Calculated properties

According to ωB97X-D3(BJ), an intermediate formed when CuCl undergoes gas-phase ligand exchange with Ga(CH₃)₃ to yield Cu(CH₃) and Ga(CH₃)₂Cl (singlet, with both the old and the new bonds) has a d(Ga–Cl) for the bond formed by the reaction of 2.52 angstrom and a MBO of the Ga–Cl bond that forms in the reaction of 0.39.